First-principles data

We ran HSE06 on RhBiSe [P2_13] and found that its theoretical band gap is 0.7 eV.
We ran a learned potential, on a structure that the potential relaxed and DFT didn't on InPtSe [P2_1/c] and found that its volume by a learned potential, on a structure that it relaxed and DFT didn't is 20.58 Å³ per atom, its formation energy by a learned potential, on a structure that it relaxed and DFT didn't is -0.468 eV per atom and its energy above rivals by a learned potential, on a structure that it relaxed and DFT didn't is 91 meV per atom.
We ran HSE06, on the structure from r2SCAN, of the electrons alone, at long wavelengths on marcasite LiO2 [Pnnm] and found that its birefringence is 0.124 and its refractive index is 1.653.
When Au3Sc3Sb4 [I-43d] is calculated with r2SCAN+rVV10, the formation energy is -0.7 eV per atom.
We ran phonons alone in r2SCAN, at 300 K on Cu2YSi2 [I4/mmm] (spin-orbit: if heavy) and found that its phonon-limited resistivity at 300 K is 9.70 μΩ cm and its mean free path of electrons at 300 K in r2SCAN, with any correction for spin-orbit coupling is 17.7 nm.
We ran r2SCAN on Fe3Al2B2 [Cmmm] and found that its volume is 10 Å³ per atom.
We ran strained cells' levels (r2SCAN, without spin-orbit coupling) on ordered SnSe0.2S0.8 [Ama2] (temperature: 600, bands: hse06, carriers: holes, doping: 19) and found that its holes' deformation potential is 4.6 eV.
When Sc4SbSeBr4 [P2/c] is calculated with r2SCAN, the formation energy is -1.7 eV per atom.
When TaSiAs [P4/nmm] (spin-orbit: if heavy) is calculated with the bands' velocities (r2SCAN, with PBEsol's spin-orbit correction), the plasma energy in r2SCAN is 2.23 eV.
We ran HSE06 on ZnNaP [P4/nmm] and found that its assured complexity factor of the electrons in HSE06 is 2.1, its assured density-of-states mass of the electrons in HSE06 is 0.47 mₑ, its least vertical distance from the electrons' band to the next, near its edge, in HSE06, up to 5 eV is 0.16 eV and its mean mass of the heavier carrier in HSE06 is 0.48 mₑ.
When GaReGe [I4mm] is calculated with r2SCAN+rVV10, the density is 12.73 g/cm³ and the cohesive energy is 5.10 eV/atom.
When ordered Ta0.5Nb0.5O [R-3m] is calculated with r2SCAN, the formation energy is -2.2 eV per atom.